Simulation summary

HSE03 gives a (0 1 0) slab of Hg1 Se3 Zn2 (space group Cc) (d_slab = 12.3 Å) an electron affinity of 4.23 eV.
MGGAC gives a (0 0 1) slab of Ba1 Ni1 Sn1 (space group P213) (d_slab = 3.4 Å) an electron affinity of 3.33 eV.
DFT-PBEsol predicts that a (001)-oriented film of Na1 S2 Sb1 (thickness of about 11 Å, with substitution of the outermost Na by Li) has an electron affinity of 4.53 eV.
DFT-r2SCAN predicts that the (11-20) surface of SrCuBi (space group P63/mmc) (4.6 Å film) has an electron affinity of 2.78 eV.
HISS gives a (0 1 0) slab of Au1 Cd1 K1 S2 (space group P2/c) (d_slab = 16.0 Å) an electron affinity of 2.37 eV.
HSE06+D3 predicts that a nanosheet of ordered Zr0.5Ti0.5I2 (space group Cm) (2-layer) has an electron affinity of 3.86 eV.
mTASK gives a nanosheet of S1 Se1 Sn1 (space group C2/m) (1-layer-thick film) an electron affinity of 4.70 eV.
r2SCAN+D3(BJ)-ATM predicts that a (0 0 1) slab of O6 Ta1 Ti2 (space group P42/mnm) (d_slab = 8.9 Å) has an electron affinity of 3.36 eV.